DFT results

Within r²SCAN, Rh2SnSb in Pmn21 is found to have an interband ε2 (0.5 eV) of 5.7, an interband ε2 (0.75 eV) of 14, an interband ε2 (1 eV) of 22, an interband ε2 (1.25 eV) of 24, an interband ε2 (1.5 eV) of 25 and an interband ε2 (2 eV) of 21.
Within r²SCAN, CaY2Ag3 in P-3m1 is found to have an interband ε2 (0.5 eV) of 76, an interband ε2 (0.75 eV) of 33, an interband ε2 (1 eV) of 13, an interband ε2 (1.25 eV) of 7.5, an interband ε2 (1.5 eV) of 5.2 and an interband ε2 (2 eV) of 4.3.
Pd4Pt4Bi in I4/mmm was studied in r²SCAN, where its interband ε2 (3 eV) equals 12 and its interband ε2 (5 eV) equals 5.0.
Mg5Ag4Ge in P4/mmm was studied in r²SCAN, where its interband ε2 (3 eV) equals 4.6 and its interband ε2 (5 eV) equals 2.9.